First-principles data

| compound | symmetry | system | functional | shortest H–Al bond length, q = +2 [Å] | H off-site displacement, q = +2 [Å] | shortest H–Al bond length, q = 0 [Å] | H off-site displacement, q = 0 [Å] | shortest H–Al bond length, q = -1 [Å] | H off-site displacement, q = -1 [Å] |
|---|---|---|---|---|---|---|---|---|---|
| cubic Al8SbAs7 | F-43m, No. 216 | H_As, ordered alloy, 24g site, CN = 4 (Al), mean bond 2.47 Å | DD-RSH-CAM | 1.83 | 1.12 | 1.88 | 1.33 | 1.63 | 1.20 |